compound & case & functional & remark & oxygen-17 quadrupolar coupling C_Q [MHz] \\
\hline
amorphous InGaZnO4 & O atom (bonded to 2 In and 1 Ga; 2.39 Å from the defect) at an O vacancy holding one H (charge -1; as H on metal; the missing O was bonded to 2 Ga and 1 Zn; nearest metals Zn at 1.6 Å, Ga at 1.8 Å, Ga at 1.9 Å, Zn at 3.2 Å and In at 3.3 Å) & LAK on r²SCAN geometries & such values missed their lab check; a learned potential made the glass; it may ionize in a larger cell; metals trap two of the electrons, and in HSE06 such forms are almost never as stable as charge +1 & 5.96 \\